Simulation summary

1. ordered Ge0.5Si2.5C (No. 160): DFT-HSE06 calculated band gap 0.00 eV
2. Sc3As2S (No. 71), under 5 GPa pressure: MS-B86bl calculated band gap 0.00 eV
3. chromium diarsenide (No. 194): SOGGA11 calculated band gap 0.00 eV
4. Ca2LiNS (No. 123): LAK calculated band gap 1.48 eV
5. SeP2O6F2 (No. 147): rVV10 volume 13.3 Å³/atom
6. MnAuO2 (No. 12), constrained to the AgMnO2 lattice: DFT-PBEsol net moment 0.98 μB/atom
7. titanium arsenide (No. 187), -2% (0001) biaxial strain: HSE12s volume 16.7 Å³/atom
8. PdMgSrGe2 (No. 119), +1.5% shear deformation between [100] and [001]: PET-OMat-S (machine-learned potential) (remark: without LO-TO splitting) top optical phonon 268 cm-1
9. ordered Ge0.75Sn0.25 (No. 12): DFT-HSE06 (remark: doubtful: it includes the strain energy of another functional's geometry) energy of formation 0.04 eV/atom
10. Ca2BaO3 (No. 71): MS1 energy of formation -2.80 eV/atom
11. NbTaMoC3 (No. 99): DFT-HSE06 calculated band gap 0.00 eV
12. Na2KAsO4 (No. 121): DFT-r2SCAN volume 14.9 Å³/atom